Sn3S5Te [P31m]
functional: rVV10
bulk modulus B: 34 GPa

La2AuCu [P4/mmm]
functional: HSE
bulk modulus B: 58 GPa

Pt5AlGa [P4/mmm]
functional: HSE
bulk modulus B: 207 GPa

NiCuPb2 [P-3m1]
functional: HSE
bulk modulus B: 79 GPa

In2Mg3Zn [P4/mmm]
functional: GGA-PBEsol
bulk modulus B: 48 GPa

Ge2MgO6Ru [C2/m]
functional: r²SCAN
bulk modulus B: 116 GPa

Fe2PbRh4Sn [Cmmm]
functional: GGA-PBEsol
bulk modulus B: 195 GPa

HfNbSe2Te2 [P-3m1]
functional: HSE06+D3(BJ)
bulk modulus B: 46 GPa

F6HfKTl [P312]
functional: vdW-DF3-opt2
bulk modulus B: 22 GPa

ScZr2Al [I4/mmm]
functional: PET-MAD-S 1.6 (machine-learned potential)
bulk modulus B: 75 GPa

AsCdLi [P6_3mc]
functional: GGA-PBEsol
bulk modulus B: 49 GPa

CuNb2Ru [Cmmm]
functional: SevenNet-0 (machine-learned potential)
bulk modulus B: 159 GPa

Ba2Cd2OP2 [I4/mmm]
functional: GGA-PBEsol
bulk modulus B: 51 GPa

Ti3Rh [Fm-3m]
functional: GGA-PBEsol
remark: not the ground state
bulk modulus B: 155 GPa

Cl6HgInTl [P312]
functional: GGA-PBEsol
bulk modulus B: 19 GPa

InSc2Zr [Pmmm]
functional: GGA-PBEsol
bulk modulus B: 74 GPa